Computed values

compound & symmetry & theory & density [g/cm³] & mean distance to the nearest neighbour [Å] & lattice constant a [Å] & lattice constant b [Å] & lattice constant c [Å] & mean distance from Nb to its 6 nearest neighbours [Å] \\
\hline
TaNbCr4C4N2 & Imm2 & DFT (r2SCAN) & 8.414 & 2.082 & 5.396 & 8.395 & 4.860 & 2.183 \\